Computed values

Compound	System	Method	Remark	Uniform polarization reversal barrier [meV per 8-atom cell]
an NbOI2-type monolayer of NbOF2	uniform polarization reversal at fixed lattice	r2SCAN meta-GGA	not checked against measurements	6.38